Relaxed structures from a DFT study of atomic I adsorbed on Si-terminated TaSi2(10-12) precovered with 3.9 N(CH3)2 per nm²

They can include metastable forms and reference structures, such as a clean host or a free molecule. Learned potentials proposed many of the starting structures, and made any amorphous part.

A slab (C12H36IN6Si60Ta27), relaxed in rev-vdW-DF2 with the first 45 atoms held:
142
Lattice="14.3049 0 0 -4.6427 10.6756 0 0 0 25" pbc="T T F"
Si 10.787 1.638 6
Si 6.519 2.264 6.038
Si -0.298 5.197 6
Si 9.74 5.822 6.038
Si 2.923 8.755 6
Si -1.344 9.381 6.038
Si 13.721 0.529 6.488
Si 2.636 4.087 6.488
Si 5.857 7.646 6.488
Ta 8.317 0.564 6.88
Si 4.068 1.101 6.86
Ta 11.538 4.123 6.88
Si 7.289 4.66 6.86
Ta 0.454 7.681 6.88
Si 10.509 8.218 6.86
Ta 0.257 3.004 7.31
Ta 3.478 6.563 7.31
Ta 6.698 10.121 7.31
Ta 1.67 0.107 7.74
Ta 4.891 3.665 7.74
Ta 8.112 7.224 7.74
Si 9.069 3.049 7.759
Si -2.015 6.607 7.759
Si 1.205 10.166 7.759
Si 12.182 1.921 8.132
Si 1.098 5.48 8.132
Si 4.319 9.038 8.132
Si 6.761 2.045 8.581
Si 2.493 2.671 8.62
Si 9.981 5.604 8.581
Si 5.714 6.229 8.62
Si -1.103 9.162 8.581
Si 8.935 9.788 8.62
Si 9.695 0.936 9.069
Si -1.389 4.494 9.069
Si 1.831 8.053 9.069
Si 0.042 1.508 9.442
Si 3.263 5.067 9.442
Si 6.483 8.625 9.442
Ta 4.291 0.971 9.461
Ta 7.512 4.53 9.461
Ta 10.733 8.088 9.461
Ta 10.536 3.411 9.891
Ta -0.548 6.97 9.891
Ta 2.672 10.528 9.891
Ta 11.95 0.523 10.28
Si 5.042 3.447 10.304
Ta 0.868 4.091 10.3
Si 8.273 7.016 10.29
Ta 4.079 7.636 10.279
Si -2.811 10.557 10.312
Si 8.191 2.306 10.694
Si 11.401 5.867 10.703
Si 0.313 9.422 10.72
Si 4.902 10.17 11.119
Si 12.778 3.081 11.176
Si 1.68 6.649 11.181
Si 9.142 9.589 11.193
Si 2.645 2.45 11.258
Si 5.888 6.067 11.313
Si 5.679 1.319 11.74
Si 8.93 4.9 11.721
Si -2.192 8.492 11.753
Ta 0.269 1.389 11.994
Ta 3.492 5.003 12.008
Ta 6.749 8.548 11.959
Si 10.353 1.91 12.171
Si -0.733 5.463 12.186
Si 2.502 9.03 12.191
Ta 6.546 3.807 12.335
Ta 9.747 7.373 12.332
Ta 3.3 0.239 12.412
Si 12.18 0.386 12.868
Ta 7.924 0.863 12.851
Si 1.055 3.935 12.928
Ta 11.163 4.366 12.863
Si 4.317 7.474 12.91
Ta 0.074 7.949 12.893
Si 4.207 2.805 13.073
Si -3.841 9.782 13.201
Si 7.388 6.331 13.278
Si -2.339 6.759 13.526
Si 5.173 9.925 13.51
Si 8.758 3.242 13.576
Si 0.95 10.299 13.618
Si 13.004 2.625 13.798
Si 1.942 6.301 13.856
N 6.753 0.46 14.828
N 9.936 3.853 14.861
N -1.28 7.402 14.865
N 7.043 6.571 14.981
I 2.911 1.426 15.103
H 10.542 1.821 15.13
H 5.917 2.41 15.054
H -0.533 5.443 15.126
H 8.231 8.304 15.134
H -2.156 9.312 15.118
H 12.966 0.049 15.249
H 5.787 4.899 15.173
H 9.377 5.876 15.184
H 2.957 9.223 15.213
H 3.408 4.248 15.322
N -0.809 2.081 15.422
N 2.331 6.036 15.557
C 6.389 1.627 15.659
C 10.357 2.726 15.725
C 6.045 5.826 15.707
C -0.93 6.261 15.734
C 7.459 7.76 15.698
C -1.752 8.496 15.723
C 2.722 10.151 15.747
H 0.28 3.827 15.836
C 9.616 4.979 15.758
H 5.116 6.424 15.81
H 6.604 8.451 15.871
C 13.206 0.798 16.021
H 7.311 2.046 16.097
C 2.971 4.863 16.117
H 1.475 7.85 16.174
H 3.657 10.568 16.159
H 11.278 3.001 16.259
H -1.826 5.903 16.273
H -0.912 8.89 16.321
C -0.243 3.02 16.367
H 8.764 4.729 16.418
H 10.496 5.185 16.39
H -2.545 8.142 16.41
H 5.704 1.33 16.471
H 9.567 2.504 16.468
H -0.186 6.562 16.478
H 14.084 0.431 16.586
C 2.108 7.046 16.569
H 2.028 9.931 16.579
H 12.345 0.84 16.724
H 2.255 4.24 16.687
H 6.396 5.57 16.727
H 7.871 7.485 16.69
H 3.776 5.147 16.818
H 3.066 7.49 16.914
H 0.498 2.508 17.007
H -1.001 3.479 17.041
H 1.616 6.614 17.463

A slab (C12H36IN6Si60Ta27), relaxed in rev-vdW-DF2 with the first 45 atoms held:
142
Lattice="14.3049 0 0 -4.6427 10.6756 0 0 0 25" pbc="T T F"
Si 10.787 1.638 6
Si 6.519 2.264 6.038
Si -0.298 5.197 6
Si 9.74 5.822 6.038
Si 2.923 8.755 6
Si -1.344 9.381 6.038
Si 13.721 0.529 6.488
Si 2.636 4.087 6.488
Si 5.857 7.646 6.488
Ta 8.317 0.564 6.88
Si 4.068 1.101 6.86
Ta 11.538 4.123 6.88
Si 7.289 4.66 6.86
Ta 0.454 7.681 6.88
Si 10.509 8.218 6.86
Ta 0.257 3.004 7.31
Ta 3.478 6.563 7.31
Ta 6.698 10.121 7.31
Ta 1.67 0.107 7.74
Ta 4.891 3.665 7.74
Ta 8.112 7.224 7.74
Si 9.069 3.049 7.759
Si -2.015 6.607 7.759
Si 1.205 10.166 7.759
Si 12.182 1.921 8.132
Si 1.098 5.48 8.132
Si 4.319 9.038 8.132
Si 6.761 2.045 8.581
Si 2.493 2.671 8.62
Si 9.981 5.604 8.581
Si 5.714 6.229 8.62
Si -1.103 9.162 8.581
Si 8.935 9.788 8.62
Si 9.695 0.936 9.069
Si -1.389 4.494 9.069
Si 1.831 8.053 9.069
Si 0.042 1.508 9.442
Si 3.263 5.067 9.442
Si 6.483 8.625 9.442
Ta 4.291 0.971 9.461
Ta 7.512 4.53 9.461
Ta 10.733 8.088 9.461
Ta 10.536 3.411 9.891
Ta -0.548 6.97 9.891
Ta 2.672 10.528 9.891
Ta 11.951 0.53 10.293
Si 5.046 3.45 10.314
Ta 0.869 4.095 10.289
Si 8.262 6.994 10.291
Ta 4.085 7.647 10.286
Si -2.821 10.553 10.31
Si 8.187 2.304 10.714
Si 11.4 5.872 10.703
Si 0.313 9.424 10.718
Si 2.645 2.456 11.239
Si 12.781 3.085 11.176
Si 5.896 6.028 11.225
Si 1.672 6.656 11.184
Si 9.12 9.584 11.209
Si 4.914 10.197 11.18
Si 5.705 1.323 11.744
Si 8.908 4.909 11.724
Si -2.201 8.489 11.745
Ta 0.272 1.396 11.987
Ta 3.482 5.009 11.99
Ta 6.728 8.522 12.002
Si 10.355 1.907 12.186
Si -0.733 5.468 12.188
Si 2.505 9.018 12.201
Ta 3.289 0.248 12.4
Ta 6.554 3.813 12.372
Ta 9.724 7.373 12.353
Ta 11.16 4.39 12.848
Si 12.182 0.403 12.901
Ta 7.96 0.821 12.877
Si 1.087 3.97 12.906
Si 4.342 7.511 12.889
Ta 0.068 7.955 12.892
Si 4.196 2.809 13.053
Si 7.335 6.235 13.152
Si -3.84 9.797 13.195
Si -2.344 6.764 13.529
Si 8.795 3.213 13.588
Si 0.925 10.329 13.563
Si 13.096 2.725 13.795
Si 2.077 6.452 13.866
Si 5.242 9.887 13.855
N 6.667 0.401 14.844
N 9.915 3.99 14.841
N -1.282 7.431 14.858
H 4.094 4.727 14.961
H 9.044 5.929 15.009
I 2.963 1.544 15.092
H 6.021 2.426 15.054
H -0.48 5.495 15.135
H -2.155 9.348 15.103
H 10.739 2.077 15.242
H 6.376 7.513 15.198
H 2.714 9.103 15.254
H 12.926 0.261 15.381
N -0.636 2.236 15.41
N 2.614 6.125 15.517
N 5.615 9.452 15.528
C 9.441 5.13 15.648
C 6.392 1.596 15.667
H 0.604 3.921 15.729
C -0.921 6.298 15.733
C -1.762 8.528 15.712
C 10.471 2.996 15.778
C 3.75 5.281 15.843
C 2.338 9.983 15.789
C 6.399 8.309 15.954
C 13.435 0.964 16.056
H 7.338 1.919 16.137
H 7.464 8.573 16.132
H 10.287 5.541 16.225
H 4.601 5.889 16.212
H 9.501 0.582 16.291
C 0.018 3.179 16.297
H 11.376 3.402 16.258
H -1.818 5.908 16.251
H -0.927 8.917 16.32
H 0.087 0.501 16.374
H 8.651 4.808 16.354
H 1.424 7.603 16.423
H -2.564 8.176 16.39
H 1.427 9.712 16.353
H 5.657 1.368 16.458
H -0.205 6.618 16.498
H 3.091 10.316 16.51
H 9.73 2.756 16.564
H 3.486 4.553 16.634
C 5.436 10.387 16.622
C 2.213 6.89 16.68
H 5.989 7.901 16.899
H 11.046 0.071 17.015
H 12.807 1.082 16.963
H 0.724 2.645 16.956
H -0.696 3.724 16.953
H 3.071 7.462 17.09
H 1.847 6.227 17.49
H 4.905 9.906 17.469

A slab (C12H36IN6Si60Ta27), relaxed in rev-vdW-DF2 with the first 45 atoms held:
142
Lattice="14.3049 0 0 -4.6427 10.6756 0 0 0 25" pbc="T T F"
Si 10.787 1.638 6
Si 6.519 2.264 6.038
Si -0.298 5.197 6
Si 9.74 5.822 6.038
Si 2.923 8.755 6
Si -1.344 9.381 6.038
Si 13.721 0.529 6.488
Si 2.636 4.087 6.488
Si 5.857 7.646 6.488
Ta 8.317 0.564 6.88
Si 4.068 1.101 6.86
Ta 11.538 4.123 6.88
Si 7.289 4.66 6.86
Ta 0.454 7.681 6.88
Si 10.509 8.218 6.86
Ta 0.257 3.004 7.31
Ta 3.478 6.563 7.31
Ta 6.698 10.121 7.31
Ta 1.67 0.107 7.74
Ta 4.891 3.665 7.74
Ta 8.112 7.224 7.74
Si 9.069 3.049 7.759
Si -2.015 6.607 7.759
Si 1.205 10.166 7.759
Si 12.182 1.921 8.132
Si 1.098 5.48 8.132
Si 4.319 9.038 8.132
Si 6.761 2.045 8.581
Si 2.493 2.671 8.62
Si 9.981 5.604 8.581
Si 5.714 6.229 8.62
Si -1.103 9.162 8.581
Si 8.935 9.788 8.62
Si 9.695 0.936 9.069
Si -1.389 4.494 9.069
Si 1.831 8.053 9.069
Si 0.042 1.508 9.442
Si 3.263 5.067 9.442
Si 6.483 8.625 9.442
Ta 4.291 0.971 9.461
Ta 7.512 4.53 9.461
Ta 10.733 8.088 9.461
Ta 10.536 3.411 9.891
Ta -0.548 6.97 9.891
Ta 2.672 10.528 9.891
Ta 11.946 0.526 10.281
Si 5.059 3.456 10.322
Ta 0.862 4.076 10.278
Si 8.273 7.007 10.31
Ta 4.091 7.649 10.287
Si -2.824 10.556 10.281
Si 8.175 2.309 10.72
Si 11.403 5.862 10.712
Si 0.323 9.427 10.693
Si 1.681 6.625 11.115
Si 12.791 3.072 11.173
Si 5.875 6.012 11.243
Si 9.122 9.586 11.234
Si 4.892 10.207 11.181
Si 2.67 2.489 11.259
Si 5.697 1.352 11.744
Si -2.2 8.471 11.707
Si 8.928 4.873 11.758
Ta 0.302 1.393 11.992
Ta 3.494 4.982 11.965
Ta 6.707 8.565 11.999
Si 10.364 1.902 12.176
Si -0.711 5.465 12.181
Si 2.507 9.019 12.19
Ta 3.293 0.239 12.318
Ta 6.518 3.807 12.429
Ta 9.773 7.368 12.367
Ta 0.035 7.978 12.847
Si 12.194 0.379 12.866
Ta 7.948 0.824 12.901
Si 1.091 3.889 12.902
Ta 11.195 4.364 12.869
Si 4.341 7.519 12.907
Si 7.437 6.369 13.059
Si -3.733 9.806 13.167
Si 4.019 2.773 13.306
Si 1.91 6.367 13.491
Si 0.874 10.333 13.532
Si 8.821 3.203 13.591
Si -2.3 6.749 13.569
Si 13.019 2.616 13.835
Si 5.308 10.012 13.869
N -1.183 7.526 14.831
N 6.655 0.209 14.863
N 9.952 3.968 14.85
N 3.514 2.755 15.001
I 6.351 5.067 15.142
H -0.266 5.642 15.144
H 9.322 6 15.067
H 7.236 8.248 15.086
H 2.739 8.879 15.071
H -2.21 9.368 15.082
H 13.368 0.004 15.166
H 3.394 0.664 15.157
H 5.91 2.162 15.233
H 10.611 1.985 15.261
H 3.534 4.85 15.266
H 1.87 1.512 15.516
N -0.856 2.094 15.476
N 5.796 9.719 15.538
C 2.969 1.566 15.626
C 3.114 3.947 15.726
H 2.009 4.065 15.736
C 9.718 5.174 15.67
C -0.57 6.522 15.723
C -1.696 8.611 15.685
C 2.324 9.687 15.686
C 6.32 1.31 15.78
C 10.367 2.912 15.795
C 13.568 0.736 15.96
C 6.725 8.685 15.954
H 10.688 5.494 16.09
H -0.831 4.063 16.206
H 0.325 6.95 16.207
H -0.855 9.09 16.216
H 1.405 9.32 16.182
H 7.23 1.639 16.31
H 0.274 0.526 16.367
H 9.228 0.548 16.363
H 11.249 3.246 16.356
H -2.41 8.213 16.431
H 5.579 0.981 16.533
H 9.549 2.716 16.514
C -0.623 3.043 16.545
H 9.024 4.956 16.499
H -1.29 6.217 16.507
H 6.202 7.874 16.498
H 3.041 9.952 16.467
H 7.496 9.098 16.633
H 3.218 1.546 16.706
C 5.318 10.473 16.677
H 12.847 0.558 16.782
H 3.461 3.892 16.776
H 0.424 3.002 16.906
H 10.794 0.323 17.184
H 13.034 2.83 17.42
H 4.852 9.81 17.434

A slab (C12H36IN6Si60Ta27), relaxed in rev-vdW-DF2 with the first 45 atoms held:
142
Lattice="14.3049 0 0 -4.6427 10.6756 0 0 0 25" pbc="T T F"
Si 10.787 1.638 6
Si 6.519 2.264 6.038
Si -0.298 5.197 6
Si 9.74 5.822 6.038
Si 2.923 8.755 6
Si -1.344 9.381 6.038
Si 13.721 0.529 6.488
Si 2.636 4.087 6.488
Si 5.857 7.646 6.488
Ta 8.317 0.564 6.88
Si 4.068 1.101 6.86
Ta 11.538 4.123 6.88
Si 7.289 4.66 6.86
Ta 0.454 7.681 6.88
Si 10.509 8.218 6.86
Ta 0.257 3.004 7.31
Ta 3.478 6.563 7.31
Ta 6.698 10.121 7.31
Ta 1.67 0.107 7.74
Ta 4.891 3.665 7.74
Ta 8.112 7.224 7.74
Si 9.069 3.049 7.759
Si -2.015 6.607 7.759
Si 1.205 10.166 7.759
Si 12.182 1.921 8.132
Si 1.098 5.48 8.132
Si 4.319 9.038 8.132
Si 6.761 2.045 8.581
Si 2.493 2.671 8.62
Si 9.981 5.604 8.581
Si 5.714 6.229 8.62
Si -1.103 9.162 8.581
Si 8.935 9.788 8.62
Si 9.695 0.936 9.069
Si -1.389 4.494 9.069
Si 1.831 8.053 9.069
Si 0.042 1.508 9.442
Si 3.263 5.067 9.442
Si 6.483 8.625 9.442
Ta 4.291 0.971 9.461
Ta 7.512 4.53 9.461
Ta 10.733 8.088 9.461
Ta 10.536 3.411 9.891
Ta -0.548 6.97 9.891
Ta 2.672 10.528 9.891
Ta 11.948 0.531 10.284
Si 5.043 3.436 10.312
Ta 0.864 4.089 10.286
Si 8.265 7.009 10.312
Ta 4.089 7.654 10.29
Si -2.819 10.553 10.291
Si 8.178 2.309 10.718
Si 11.408 5.864 10.713
Si 0.319 9.427 10.712
Si 2.676 2.467 11.203
Si 12.775 3.078 11.177
Si 5.862 6.017 11.242
Si 1.695 6.651 11.192
Si 9.115 9.587 11.217
Si 4.89 10.211 11.185
Si 5.674 1.367 11.737
Si 8.928 4.883 11.744
Si -2.169 8.471 11.723
Ta 0.287 1.404 11.998
Ta 3.486 4.957 11.988
Ta 6.705 8.57 11.987
Si 10.367 1.903 12.199
Si -0.729 5.468 12.192
Si 2.5 9.018 12.206
Ta 3.288 0.26 12.352
Ta 6.514 3.811 12.4
Ta 9.773 7.375 12.365
Si 12.202 0.391 12.884
Ta 7.937 0.844 12.891
Si 1.072 3.915 12.88
Ta 11.182 4.382 12.876
Si 4.315 7.494 12.919
Ta 0.077 7.945 12.869
Si 7.418 6.371 13.051
Si -3.756 9.797 13.143
Si 4.051 2.684 13.166
Si 0.885 10.323 13.536
Si 8.792 3.217 13.571
Si -2.306 6.786 13.582
Si 13.068 2.732 13.843
Si 1.876 6.133 13.832
Si 5.303 10.005 13.864
N 9.899 3.966 14.847
N -1.225 7.587 14.849
N 6.598 0.345 14.851
H 7.347 8.312 14.955
H -2.045 9.553 14.965
H 5.693 2.251 15.065
I 6.205 5.146 15.109
H 9.254 5.991 15.059
H 14.112 0.325 15.22
H 10.574 1.986 15.249
H 2.12 3.495 15.217
H 2.866 9.138 15.191
H -0.417 5.683 15.314
N -0.839 2.311 15.512
N 2.308 5.588 15.468
N 5.858 9.701 15.511
C -1.697 8.749 15.624
C 6.099 1.447 15.688
C 9.626 5.161 15.671
C 10.233 2.877 15.79
C -0.734 6.597 15.825
C 6.976 8.836 15.844
C 2.336 9.916 15.754
C -0.103 1.14 15.949
C 2.57 4.231 15.9
H 3.654 4.009 15.974
H 0.98 1.35 16.086
H 10.574 5.483 16.138
H -1.517 4.158 16.241
H 2.354 7.549 16.207
H -0.859 9.142 16.227
H 1.436 9.482 16.229
H 6.929 1.86 16.288
H -2.52 8.459 16.304
H 7.817 9.425 16.264
H 9.31 0.502 16.414
H 5.303 1.094 16.371
H 9.34 2.625 16.391
H 0.126 7.011 16.373
H 11.02 3.204 16.478
H 8.895 4.933 16.464
C 2.714 6.551 16.473
C -0.918 3.302 16.569
H -1.53 6.356 16.556
H 3.818 6.602 16.579
H 6.682 8.081 16.599
H 2.987 10.291 16.551
C 5.446 10.456 16.676
H 13.802 0.783 16.918
H 0.081 3.676 16.862
H 2.135 4.069 16.906
H 10.946 0.342 17.101
H 12.921 2.87 17.477
H 2.294 6.285 17.463
H 5.063 9.79 17.475

A slab (C12H36IN6Si60Ta27), relaxed in rev-vdW-DF2 with the first 45 atoms held:
142
Lattice="14.3049 0 0 -4.6427 10.6756 0 0 0 25" pbc="T T F"
Si 10.787 1.638 6
Si 6.519 2.264 6.038
Si -0.298 5.197 6
Si 9.74 5.822 6.038
Si 2.923 8.755 6
Si -1.344 9.381 6.038
Si 13.721 0.529 6.488
Si 2.636 4.087 6.488
Si 5.857 7.646 6.488
Ta 8.317 0.564 6.88
Si 4.068 1.101 6.86
Ta 11.538 4.123 6.88
Si 7.289 4.66 6.86
Ta 0.454 7.681 6.88
Si 10.509 8.218 6.86
Ta 0.257 3.004 7.31
Ta 3.478 6.563 7.31
Ta 6.698 10.121 7.31
Ta 1.67 0.107 7.74
Ta 4.891 3.665 7.74
Ta 8.112 7.224 7.74
Si 9.069 3.049 7.759
Si -2.015 6.607 7.759
Si 1.205 10.166 7.759
Si 12.182 1.921 8.132
Si 1.098 5.48 8.132
Si 4.319 9.038 8.132
Si 6.761 2.045 8.581
Si 2.493 2.671 8.62
Si 9.981 5.604 8.581
Si 5.714 6.229 8.62
Si -1.103 9.162 8.581
Si 8.935 9.788 8.62
Si 9.695 0.936 9.069
Si -1.389 4.494 9.069
Si 1.831 8.053 9.069
Si 0.042 1.508 9.442
Si 3.263 5.067 9.442
Si 6.483 8.625 9.442
Ta 4.291 0.971 9.461
Ta 7.512 4.53 9.461
Ta 10.733 8.088 9.461
Ta 10.536 3.411 9.891
Ta -0.548 6.97 9.891
Ta 2.672 10.528 9.891
Ta 11.949 0.524 10.285
Si 5.048 3.455 10.291
Ta 0.857 4.074 10.286
Si 8.288 6.991 10.329
Ta 4.086 7.645 10.288
Si -2.826 10.558 10.294
Si 8.18 2.319 10.714
Si 11.402 5.87 10.711
Si 0.326 9.426 10.691
Si 1.69 6.618 11.116
Si 12.774 3.069 11.165
Si 5.919 6.024 11.19
Si 4.908 10.2 11.161
Si 2.672 2.506 11.301
Si 9.085 9.557 11.258
Si 5.698 1.347 11.719
Si -2.179 8.444 11.712
Si 8.888 4.914 11.798
Ta 0.284 1.42 11.999
Ta 3.534 4.988 11.961
Ta 6.704 8.511 11.999
Si -0.675 5.464 12.185
Si 2.499 9.018 12.172
Ta 3.308 0.245 12.331
Si 10.327 1.908 12.277
Ta 6.522 3.806 12.333
Ta 9.745 7.351 12.455
Ta 11.202 4.396 12.836
Ta 0.062 7.973 12.837
Si 12.119 0.309 12.888
Ta 7.923 0.812 12.857
Si 1.109 3.867 12.931
Si 4.328 7.487 12.894
Si -3.651 9.891 13.081
Si 7.229 6.231 13.213
Si 4.145 2.771 13.295
Si 1.905 6.312 13.5
Si 0.879 10.343 13.549
Si -2.256 6.752 13.556
Si 8.697 3.239 13.67
Si 12.872 2.542 13.78
Si 5.116 9.796 13.773
N -1.132 7.529 14.813
N 6.695 0.197 14.855
N 3.782 2.924 15.006
H 11.072 3.846 14.987
H -2.079 9.422 15.044
H 4.609 4.857 15.15
H 2.66 8.828 15.058
H 2.927 1.016 15.224
H -0.261 5.625 15.18
H 13.259 0.069 15.316
H 6.055 2.176 15.252
N 8.967 3.857 15.284
I 9.238 7.901 15.319
N 13.18 2.168 15.476
H 5.562 7.436 15.453
N 5.487 9.54 15.47
C -1.555 8.672 15.648
C 3.971 4.17 15.726
C 10.296 4.196 15.728
C -0.535 6.533 15.729
C 2.399 9.691 15.683
H 10.303 0.947 15.763
C 6.423 1.301 15.79
C 3.007 1.97 15.768
H 6.946 4.046 15.829
H 0.459 0.795 15.924
C 13.66 0.879 15.937
H 1.98 2.343 15.945
H 3.003 4.682 15.916
H 10.419 5.28 15.915
H -1.393 4.144 16.131
H -0.658 9.143 16.084
C 7.944 4.236 16.241
H 0.376 6.954 16.187
C 5.52 8.273 16.168
C 10.308 0.011 16.344
H 7.358 1.558 16.313
H 1.537 9.42 16.321
H 3.246 9.938 16.332
H 5.671 0.997 16.543
C -0.913 3.216 16.455
H 8.005 5.316 16.471
H -1.255 6.28 16.53
H -2.226 8.337 16.456
H 0.164 3.435 16.616
H 10.578 3.646 16.651
H 4.446 3.978 16.709
H 3.469 1.78 16.757
H 4.625 8.135 16.812
H 6.415 8.205 16.813
H 6.627 10.614 16.882
H 13.324 0.703 16.975
H 9.511 0.082 17.115
H 8.06 3.675 17.191
H 12.964 2.925 17.433

A slab (C12H36N6Si60Ta27), relaxed in rev-vdW-DF2 with the first 45 atoms held:
141
Lattice="14.3049 0 0 -4.6427 10.6756 0 0 0 25" pbc="T T F"
Si 10.787 1.638 6
Si 6.519 2.264 6.038
Si -0.298 5.197 6
Si 9.74 5.822 6.038
Si 2.923 8.755 6
Si -1.344 9.381 6.038
Si 13.721 0.529 6.488
Si 2.636 4.087 6.488
Si 5.857 7.646 6.488
Ta 8.317 0.564 6.88
Si 4.068 1.101 6.86
Ta 11.538 4.123 6.88
Si 7.289 4.66 6.86
Ta 0.454 7.681 6.88
Si 10.509 8.218 6.86
Ta 0.257 3.004 7.31
Ta 3.478 6.563 7.31
Ta 6.698 10.121 7.31
Ta 1.67 0.107 7.74
Ta 4.891 3.665 7.74
Ta 8.112 7.224 7.74
Si 9.069 3.049 7.759
Si -2.015 6.607 7.759
Si 1.205 10.166 7.759
Si 12.182 1.921 8.132
Si 1.098 5.48 8.132
Si 4.319 9.038 8.132
Si 6.761 2.045 8.581
Si 2.493 2.671 8.62
Si 9.981 5.604 8.581
Si 5.714 6.229 8.62
Si -1.103 9.162 8.581
Si 8.935 9.788 8.62
Si 9.695 0.936 9.069
Si -1.389 4.494 9.069
Si 1.831 8.053 9.069
Si 0.042 1.508 9.442
Si 3.263 5.067 9.442
Si 6.483 8.625 9.442
Ta 4.291 0.971 9.461
Ta 7.512 4.53 9.461
Ta 10.733 8.088 9.461
Ta 10.536 3.411 9.891
Ta -0.548 6.97 9.891
Ta 2.672 10.528 9.891
Ta 11.95 0.525 10.292
Si 5.044 3.436 10.3
Ta 0.865 4.09 10.292
Si 8.261 6.993 10.3
Ta 4.086 7.648 10.298
Si -2.829 10.554 10.3
Si 8.183 2.307 10.721
Si 11.399 5.872 10.707
Si 0.31 9.426 10.723
Si 2.675 2.466 11.205
Si 12.778 3.067 11.178
Si 5.895 6.026 11.222
Si 1.688 6.647 11.185
Si 9.123 9.587 11.229
Si 4.909 10.203 11.193
Si 5.679 1.35 11.723
Si 8.897 4.906 11.729
Si -2.199 8.48 11.748
Ta 0.294 1.397 11.985
Ta 3.498 4.966 12.003
Ta 6.72 8.524 12
Si 10.351 1.904 12.206
Si -0.742 5.475 12.182
Si 2.489 9.03 12.221
Ta 3.279 0.259 12.372
Ta 6.515 3.814 12.372
Ta 9.727 7.371 12.368
Si 12.212 0.391 12.901
Ta 7.934 0.839 12.887
Si 1.097 3.974 12.892
Ta 11.159 4.393 12.852
Si 4.325 7.501 12.905
Ta 0.073 7.943 12.89
Si 4.083 2.682 13.139
Si 7.324 6.24 13.154
Si -3.796 9.815 13.204
Si 8.769 3.216 13.599
Si -2.341 6.77 13.558
Si 0.865 10.354 13.572
Si -1.075 2.89 13.806
Si 2.04 6.381 13.847
Si 5.201 9.859 13.854
N 6.586 0.474 14.838
N 9.911 3.998 14.832
N -1.248 7.44 14.87
H 5.819 2.461 14.957
H 9.041 5.936 15.021
H -2.001 9.418 15.094
H 10.724 2.081 15.209
H 3.447 4.126 15.171
H -0.525 5.464 15.187
H 6.176 7.404 15.192
H 2.76 9.248 15.31
N -0.557 2.408 15.446
H 12.499 0.71 15.533
N 2.485 5.971 15.513
N 5.569 9.398 15.524
C 6.13 1.641 15.616
C 9.449 5.136 15.65
H 0.922 3.914 15.666
C -1.685 8.569 15.712
H 1.531 2.242 15.845
C 10.479 2.998 15.758
H 4.512 5.382 15.847
C -0.88 6.321 15.77
C 2.324 10.115 15.818
C 3.478 4.973 15.868
C 6.277 8.201 15.94
H -0.108 0.394 15.954
C 13.375 1.14 16.037
C 0.668 2.915 16.044
H 7.361 8.387 16.092
H 6.969 2.005 16.236
H 11.402 3.392 16.215
H 10.305 5.545 16.214
H 9.597 0.575 16.308
H 5.284 1.369 16.276
H 1.589 7.693 16.314
H -0.842 8.896 16.344
H 8.672 4.809 16.367
H -1.758 6.004 16.365
H -2.526 8.27 16.367
H 1.435 9.797 16.396
H -0.093 6.639 16.464
H 3.054 10.526 16.523
H 9.75 2.76 16.555
C 2.335 6.939 16.584
C 5.46 10.333 16.629
H 3.289 7.463 16.8
H 3.28 4.591 16.887
H 5.858 7.829 16.895
H 6.453 10.608 17.032
H 13.134 1.261 17.111
H 0.548 2.994 17.142
H 2.012 6.439 17.518
H 4.888 9.886 17.467
